Q: What does r2SCAN give for Cd4MgS5 (I-4m2, no. 119) (remark: without LO-TO splitting)?
A: The highest phonon wavenumber at q = 0 (without LO–TO splitting) is 363 cm^-1.

Task: estimate the PET-MAD-S 1.6 (machine-learned potential) result for Hf3Zr2TiCu6 (Cmm2, no. 35) (remark: without LO-TO splitting).
Answer: highest phonon wavenumber at q = 0 (without LO–TO splitting) 226 cm^-1

Q: What does MACE-MPA-0 (machine-learned potential) give for La4CuO7 (C2/m) (remark: without LO-TO splitting)?
A: The highest phonon wavenumber at q = 0 (without LO–TO splitting) is 499 cm^-1.

Task: estimate the GAM result for Pt5GeP (P4/mmm) (remark: without LO-TO splitting).
Answer: highest phonon wavenumber at q = 0 (without LO–TO splitting) 368 cm^-1

Q: What does r2SCAN give for PdPt2Al (P4/mmm) (remark: without LO-TO splitting)?
A: The highest phonon wavenumber at q = 0 (without LO–TO splitting) is 233 cm^-1.

Q: What does PET-MAD-S 1.6 (machine-learned potential) give for Ti3Ru (Pm-3n) (remark: without LO-TO splitting)?
A: The highest phonon wavenumber at q = 0 (without LO–TO splitting) is 312 cm^-1.

Q: What does HSE06 give for W4AuGeC2 (P-6m2) (remark: without LO-TO splitting)?
A: The highest phonon wavenumber at q = 0 (without LO–TO splitting) is 659 cm^-1.

Q: What does PET-OMAD-S (machine-learned potential) give for Ti2BiSb3 (Fmm2) (remark: without LO-TO splitting)?
A: The highest phonon wavenumber at q = 0 (without LO–TO splitting) is 258 cm^-1.

Q: What does PBEsol give for MgTiNi4 (F-43m, no. 216) (remark: without LO-TO splitting)?
A: The highest phonon wavenumber at q = 0 (without LO–TO splitting) is 400 cm^-1.

Q: What does PBEsol give for Mn5Fe (Cm) (remark: without LO-TO splitting)?
A: The highest phonon wavenumber at q = 0 (without LO–TO splitting) is 313 cm^-1.

Task: estimate the PET-OMat-S (machine-learned potential) result for NiBiNO (P4/nmm) (remark: without LO-TO splitting).
Answer: highest phonon wavenumber at q = 0 (without LO–TO splitting) 434 cm^-1

Task: estimate the GFN1-xTB (tight binding) result for GaAl5P4As2 (Cm, no. 8) (remark: without LO-TO splitting).
Answer: highest phonon wavenumber at q = 0 (without LO–TO splitting) 405 cm^-1

Task: estimate the PET-OMat-S (machine-learned potential) result for Zn2P2O7 (dizinc pyrophosphate) (P21/c, no. 14) (remark: without LO-TO splitting).
Answer: highest phonon wavenumber at q = 0 (without LO–TO splitting) 1164 cm^-1

Q: What does HSE12 give for CdSbTe2Cl (C2/m, no. 12) (remark: without LO-TO splitting)?
A: The highest phonon wavenumber at q = 0 (without LO–TO splitting) is 200 cm^-1.

Q: What does EAM (force field) give for MoNi3 (P63/mmc) (remark: without LO-TO splitting)?
A: The highest phonon wavenumber at q = 0 (without LO–TO splitting) is 288 cm^-1.

Task: estimate the MACE-MPA-0 (machine-learned potential) result for TaFeAgO6 (P312, no. 149) (remark: without LO-TO splitting).
Answer: highest phonon wavenumber at q = 0 (without LO–TO splitting) 646 cm^-1

Task: estimate the PET-OMat-S (machine-learned potential) result for PbCd3SeTe3 (Pmm2) (remark: without LO-TO splitting).
Answer: highest phonon wavenumber at q = 0 (without LO–TO splitting) 148 cm^-1

Task: estimate the HSE06 result for Zr6WSb2 (P-62m, no. 189) (remark: without LO-TO splitting).
Answer: highest phonon wavenumber at q = 0 (without LO–TO splitting) 217 cm^-1

Task: estimate the r2SCAN result for NaUO4 (R-3m, no. 166) (+2.4% biaxial strain in the (0001) plane) (remark: without LO-TO splitting).
Answer: highest phonon wavenumber at q = 0 (without LO–TO splitting) 774 cm^-1

Q: What does PBEsol give for K2PdS2 (Cmc21, no. 36) (remark: without LO-TO splitting)?
A: The highest phonon wavenumber at q = 0 (without LO–TO splitting) is 327 cm^-1.

Q: What does PET-OMat-S+D3(BJ) (machine-learned potential) give for Cu2Al2SSe3 (P1) (remark: without LO-TO splitting)?
A: The highest phonon wavenumber at q = 0 (without LO–TO splitting) is 427 cm^-1.

Task: estimate the rVV10 result for C4Cl3CoO4Sn (R3, no. 146) (remark: without LO-TO splitting).
Answer: highest phonon wavenumber at q = 0 (without LO–TO splitting) 2076 cm^-1

Q: What does MACE-MPA-0 (machine-learned potential) give for Sc2BiS (R-3m, no. 166) (remark: without LO-TO splitting)?
A: The highest phonon wavenumber at q = 0 (without LO–TO splitting) is 280 cm^-1.

Q: What does PBEsol give for Ti3ZrRu4 (C2/m) (remark: without LO-TO splitting)?
A: The highest phonon wavenumber at q = 0 (without LO–TO splitting) is 286 cm^-1.

Task: estimate the MACE-MPA-0 (machine-learned potential) result for TaNbRu2Cu4 (Pmm2) (remark: without LO-TO splitting).
Answer: highest phonon wavenumber at q = 0 (without LO–TO splitting) 223 cm^-1

Q: What does PBEsol give for YNiAl4Ga2 (R-3m, no. 166) (remark: without LO-TO splitting)?
A: The highest phonon wavenumber at q = 0 (without LO–TO splitting) is 304 cm^-1.

Q: What does HSE06 give for YAu3Si2 (P6/mmm, no. 191) (remark: without LO-TO splitting)?
A: The highest phonon wavenumber at q = 0 (without LO–TO splitting) is 311 cm^-1.

Q: What does PBEsol give for Fe3As2O8 (P-1, no. 2) (remark: without LO-TO splitting)?
A: The highest phonon wavenumber at q = 0 (without LO–TO splitting) is 764 cm^-1.

Task: estimate the PET-OMat-S (machine-learned potential) result for Pb4Hg2S5Se (P3m1, no. 156) (remark: without LO-TO splitting).
Answer: highest phonon wavenumber at q = 0 (without LO–TO splitting) 244 cm^-1

Q: What does HSE06 give for ZrV2N (P4/nmm, no. 129) (remark: without LO-TO splitting)?
A: The highest phonon wavenumber at q = 0 (without LO–TO splitting) is 533 cm^-1.

Q: What does PBEsol give for MgCd3Se2Te2 (Cmmm) (remark: without LO-TO splitting)?
A: The highest phonon wavenumber at q = 0 (without LO–TO splitting) is 222 cm^-1.

Q: What does PET-OMat-S+D3(BJ) (machine-learned potential) give for NpI3 (neptunium(III) iodide) (P63/m, no. 176) (remark: not the ground state; without LO-TO splitting)?
A: The highest phonon wavenumber at q = 0 (without LO–TO splitting) is 120 cm^-1.